PBEsol+DMFT run on Pd12RhCo2 in C2/m, No. 12 finished: largest lasting moment of a d shell in the paramagnet = 1.864 μB, largest instantaneous moment of a d shell = 2.023 μB
PBEsol+DMFT run on Y2Co12P7 in P-6, La substituting for Y (15-fold site), 1 in 4 finished: largest lasting moment of a d shell in the paramagnet = 0.461 μB, largest instantaneous moment of a d shell = 1.477 μB
PBEsol+DMFT run on MnTiF6 in Fm-3m, Cl substituting for F, 1 in 24 finished: largest lasting moment of a d shell in the paramagnet = 4.912 μB, largest instantaneous moment of a d shell = 4.921 μB
PBEsol+DMFT run on Ru3Cr in P-6m2, No. 187, W incorporated on the Cr sublattice, 1-in-9 replacement finished: largest lasting moment of a d shell in the paramagnet = 0.553 μB, largest instantaneous moment of a d shell = 2.162 μB